* Na2H4InO4F (space group P4/nmm): SCAN conduction-band effective mass 0.54 m_0
* Ca3Sc3Sn2TaO14 (space group P321), at a pressure of 6 GPa: DFT (r2SCAN) conduction-band effective mass 0.59 m_0
* Hf2Pt2S3Se5 (space group P3m1): GLLB-SC conduction-band effective mass 0.59 m_0
* BI3 (space group P63/m), at a pressure of 6 GPa: r2SCAN+D3(BJ) conduction-band effective mass 0.76 m_0
* C6H6Se6 (space group P21/c), fixed C6H6S6 cell: rVV10 (remark: doubtful) conduction-band effective mass 1.16 m_0
* Ga5Al3Se7S (space group P3m1), at a pressure of 2 GPa: HSE06+D3 conduction-band effective mass 0.52 m_0
* AuAsTe (space group C2/c): optB88-vdW (remark: doubtful) conduction-band effective mass 0.29 m_0
* SrInAlF6 (space group P312): DFT (r2SCAN) conduction-band effective mass 0.93 m_0
* C2HgN2 (space group I-42d), [110], [001] shear strain component = +1.5%: EV93 conduction-band effective mass 1.54 m_0
* La3YLu2O9 (space group P3m1): hybrid DFT (HSE06) conduction-band effective mass 1.70 m_0
* C7H5NO5 (space group P-1): r2SCAN+rVV10 (remark: doubtful) conduction-band effective mass 3.39 m_0
* Li2SnF6 (space group P321), +2% isotropic strain within the (10-10) plane: hybrid DFT (HSE06) (remark: doubtful: this method may have relaxed the cell to another structure than the given one) conduction-band effective mass 0.76 m_0
* C8H4N2S2 (space group P21/c): HSE06+D3(BJ) (remark: doubtful) conduction-band effective mass 5.81 m_0
* Mg2ZnSe2Te (space group Cmc21): WC conduction-band effective mass 0.15 m_0
* C10H12As2 (space group P-1): r2SCAN+D3(BJ) (remark: doubtful: two programs disagree under rVV10) conduction-band effective mass 3.29 m_0
* MgZnSn2P4O16 (space group C2/m), -1.5% biaxial strain in the (001) plane: DFT (r2SCAN) conduction-band effective mass 0.50 m_0
* C5H8F4N2O (space group C2/c): r2SCAN+D3(BJ) (remark: doubtful) conduction-band effective mass 2.79 m_0
* n-butane (C4H10), -3.6% biaxial (001) strain at constant perpendicular cell length: r2SCAN+D3(BJ) (remark: doubtful: two programs disagree under rVV10) conduction-band effective mass 1.91 m_0
* ordered Hf0.8Zr0.2Se2, isolated sheet, +0.75% in-plane biaxial strain: optPBE-vdW (remark: doubtful) conduction-band effective mass 0.39 m_0
* TeO2 (space group C2/c), [100], [010] shear strain component = +4.5%: r2SCAN+rVV10 conduction-band effective mass 0.46 m_0
* CdPb4Se5 (space group I4/mmm), +2% biaxial (110) strain at constant perpendicular cell length: DFT (PBEsol) (remark: doubtful: the gap is so narrow that the bands may be inverted) conduction-band effective mass 0.21 m_0
* cubic YOH (space group F-43m): DFT (PBEsol) conduction-band effective mass 0.61 m_0
* Ga7P2As3Sb2 (space group Cm): r2SCAN-L conduction-band effective mass 0.05 m_0
* As2S2Se (space group R-3m), +1.5% biaxial strain in the (0001) plane, other dimensions held: HSE06+D3 conduction-band effective mass 0.19 m_0
* AcLaTl2Te3Se (space group C2/m), +1% isotropic strain within the (001) plane: DFT (r2SCAN) conduction-band effective mass 0.80 m_0
* Tl2AgRhCl6 (space group Fm-3m): DFT (PBEsol) conduction-band effective mass 0.41 m_0
* CsGeH (space group P21/m): LMBJ (remark: doubtful) conduction-band effective mass 0.27 m_0
* C2H6Cl5TaTe (space group Cmc21), at a pressure of 2 GPa: HSE06+D3(BJ) (remark: doubtful) conduction-band effective mass 2.10 m_0
* rhombohedral LaAlO3 (space group R-3c), [1-100], [11-20] shear strain component = +1.2%: DFT (r2SCAN) conduction-band effective mass 0.62 m_0
* antipolar orthorhombic HfO2, [001], [010] shear strain component = +4.5%: AK13 conduction-band effective mass 1.52 m_0
* GeH3BCl5NSi (space group P21/m): rVV10 conduction-band effective mass 2.30 m_0
* C6H10ClNPbS2 (space group P-1): HSE06+D3 conduction-band effective mass 1.44 m_0